Simulation summary

| crystal | symmetry | case | theory | remark | result |
|---|---|---|---|---|---|
| LuScSi2O7 | No. 5 | point defect V_Si^{0}, cell size N_atoms = 33 | r²SCAN | - | net magnetic moment of the simulation cell (spin only) 4 μ_B; highest spin magnetic moment among all atomic sites 0.923 μ_B |
| Li3AsO4 | Pmn21 | Cl substituting for O (site 3 of 3), 1 in 16 | PBE+D3 | - | net magnetic moment of the simulation cell (spin only) 1 μ_B; highest spin magnetic moment among all atomic sites 0.436 μ_B |
| GeSiO4 | No. 14 | point defect V_Si^{0}, cell size N_atoms = 36 | PBEsol | doubtful: the moment doesn't fit the electron count, so bands are partly filled on this k-mesh | net magnetic moment of the simulation cell (spin only) 3.481 μ_B; highest spin magnetic moment among all atomic sites 0.399 μ_B |
| cubic perovskite KMnF3 | Pm-3m | Sr substituting for K, 1 in 8 | PBEsol | doubtful | net magnetic moment of the simulation cell (spin only) 0.001 μ_B; highest spin magnetic moment among all atomic sites 4.361 μ_B |
| Mo4S3Se5 | P3m1 | P substituting for Se (site 5 of 5), 20% P | B3LYP | doubtful | net magnetic moment of the simulation cell (spin only) 0.200 μ_B; highest spin magnetic moment among all atomic sites 0.172 μ_B |
| WMoSe3Te | No. 156 | point defect V_W^{0}, cell size N_atoms = 24 | r2SCAN+D3(BJ) | doubtful: the moment doesn't fit the electron count, so bands are partly filled on this k-mesh | net magnetic moment of the simulation cell (spin only) 1.877 μ_B; highest spin magnetic moment among all atomic sites 0.271 μ_B |
| GaP | No. 156 | point defect Hg_Ga, 1 out of 18 | LDA | doubtful | net magnetic moment of the simulation cell (spin only) 0.000 μ_B; highest spin magnetic moment among all atomic sites 0.000 μ_B |
| SnGeSb2Te5 | Cm | neutral Te vacancy (site 4 of 5), 36-atom cell | HSE06 | doubtful | net magnetic moment of the simulation cell (spin only) 0.000 μ_B |
| CdMnS2 | No. 160 | point defect V_Cd^{0}, cell size N_atoms = 28 | PBEsol | - | net magnetic moment of the simulation cell (spin only) 33 μ_B; highest spin magnetic moment among all atomic sites 3.948 μ_B |
| Na4SeSO8 | No. 22 | point defect Na_i^{0}, cell size N_atoms = 28 | LDA | - | net magnetic moment of the simulation cell (spin only) 1 μ_B; highest spin magnetic moment among all atomic sites 0.290 μ_B |
| Sn3ZnO4 | No. 25 | point defect F_O (next to 2 Zn), 1 out of 16 | PBE+D3(BJ) | doubtful: the moment doesn't fit the electron count, so bands are partly filled on this k-mesh | net magnetic moment of the simulation cell (spin only) 0.511 μ_B; highest spin magnetic moment among all atomic sites 0.013 μ_B |
| BaC2N2S2 | No. 15 | point defect V_C^{0}, cell size N_atoms = 28 | PBEsol | - | net magnetic moment of the simulation cell (spin only) 2 μ_B; highest spin magnetic moment among all atomic sites 0.650 μ_B |
| Ge5SiN8 | No. 82 | point defect Bi_Ge (site 2 of 2), x_Bi = 10% | revPBE+D3(BJ) | doubtful: the moment doesn't fit the electron count, so bands are partly filled on this k-mesh | net magnetic moment of the simulation cell (spin only) 0.778 μ_B; highest spin magnetic moment among all atomic sites 0.113 μ_B |
| tetragonal SrWO4 | - | point defect Ta_W, 1 out of 4 | PBEsol | doubtful: it relaxed to a cell whose proportions differ from the given one's by over 8% | net magnetic moment of the simulation cell (spin only) 1 μ_B; highest spin magnetic moment among all atomic sites 0.153 μ_B |
| KCrS2 | No. 166 | point defect Sr_K, 1 out of 7 | revTPSS | - | net magnetic moment of the simulation cell (spin only) 22 μ_B; highest spin magnetic moment among all atomic sites 3.112 μ_B |
| WMoS2Se2 | Cm | neutral S-on-W antisite, 36-atom cell | r2SCAN+D3(BJ) | doubtful: the moment doesn't fit the electron count, so bands are partly filled on this k-mesh | net magnetic moment of the simulation cell (spin only) 0.667 μ_B; highest spin magnetic moment among all atomic sites 0.095 μ_B |
| WMo3S4Te4 | P3m1 | Cl substituting for S (site 3 of 4), 1 in 16 | r²SCAN | doubtful | net magnetic moment of the simulation cell (spin only) 0.249 μ_B; highest spin magnetic moment among all atomic sites 0.086 μ_B |
| GeSi3O8 | No. 65 | point defect V_Si^{0} (site 1 of 2), cell size N_atoms = 24 | LDA | doubtful: the moment doesn't fit the electron count, so bands are partly filled on this k-mesh | net magnetic moment of the simulation cell (spin only) 3.047 μ_B; highest spin magnetic moment among all atomic sites 0.309 μ_B |
| ZrNCl | - | point defect V_N^{0} in a sheet, cell size N_atoms = 24 | PBEsol | doubtful: the moment doesn't fit the electron count, so bands are partly filled on this k-mesh | net magnetic moment of the simulation cell (spin only) 0.556 μ_B; highest spin magnetic moment among all atomic sites 0.061 μ_B |
| InAl4P3As2 | No. 160 | point defect V_Al^{0} (site 1 of 4), cell size N_atoms = 40 | r²SCAN | doubtful: the moment doesn't fit the electron count, so bands are partly filled on this k-mesh | net magnetic moment of the simulation cell (spin only) 1.224 μ_B; highest spin magnetic moment among all atomic sites 0.156 μ_B |
| InAlSb2 | No. 156 | point defect V_In^{0}, cell size N_atoms = 36 | PBEsol | doubtful | net magnetic moment of the simulation cell (spin only) 0.116 μ_B; highest spin magnetic moment among all atomic sites 0.013 μ_B |
| TiGeO4 | No. 30 | point defect Bi_Ti, 1 out of 4 | HSE06 | doubtful | net magnetic moment of the simulation cell (spin only) 0.249 μ_B; highest spin magnetic moment among all atomic sites 0.052 μ_B |
| SnSi4C5 | No. 8 | point defect V_C^{0} (site 3 of 5), cell size N_atoms = 30 | PBEsol | doubtful: the moment doesn't fit the electron count, so bands are partly filled on this k-mesh | net magnetic moment of the simulation cell (spin only) 1.079 μ_B; highest spin magnetic moment among all atomic sites 0.075 μ_B |
| In3GaTe4 | No. 156 | point defect Cd_In (site 2 of 3), x_Cd = 8.33% | PBE+D3(BJ) | doubtful | net magnetic moment of the simulation cell (spin only) 0.388 μ_B; highest spin magnetic moment among all atomic sites 0.013 μ_B |
| SnC | No. 186 | point defect N_C (site 2 of 3), 1 out of 18 | r²SCAN | doubtful: the moment doesn't fit the electron count, so bands are partly filled on this k-mesh | net magnetic moment of the simulation cell (spin only) 0.872 μ_B; highest spin magnetic moment among all atomic sites 0.075 μ_B |
| Na2TaNbO6 | No. 148 | point defect Na_Nb^{0}, cell size N_atoms = 40 | LDA | - | net magnetic moment of the simulation cell (spin only) 4 μ_B; highest spin magnetic moment among all atomic sites 0.400 μ_B |
| Mo4SSe7 | No. 156 | point defect Se_Mo^{0} (site 4 of 4), cell size N_atoms = 36 | LDA | doubtful | net magnetic moment of the simulation cell (spin only) 0.132 μ_B; highest spin magnetic moment among all atomic sites 0.035 μ_B |
| HfSi5N8 | No. 82 | point defect V_N^{0} (next to 3 Si), cell size N_atoms = 28 | PBEsol | - | net magnetic moment of the simulation cell (spin only) 1 μ_B; highest spin magnetic moment among all atomic sites 0.173 μ_B |
| β-Mg2Si | - | point defect Si_i^{0}, cell size N_atoms = 24 | PBEsol | doubtful: the moment doesn't fit the electron count, so bands are partly filled on this k-mesh | net magnetic moment of the simulation cell (spin only) 1.021 μ_B; highest spin magnetic moment among all atomic sites 0.052 μ_B |
| Ba2SrO3 | No. 164 | point defect La_Ba, x_La = 12.5% | PW91 | doubtful | net magnetic moment of the simulation cell (spin only) 0.322 μ_B; highest spin magnetic moment among all atomic sites 0.022 μ_B |
| rhombohedral BiFeO3 | No. 161 | point defect V_Bi^{0}, cell size N_atoms = 30 | LDA | - | net magnetic moment of the simulation cell (spin only) 1 μ_B; highest spin magnetic moment among all atomic sites 3.834 μ_B |
| MgZnAl4O8 | No. 119 | point defect Cd_Al, 1 out of 8 | PBE+D3(BJ) | doubtful: a missing or small moment may come from starting with too little spin, or none | net magnetic moment of the simulation cell (spin only) 0.000 μ_B; highest spin magnetic moment among all atomic sites 0.000 μ_B |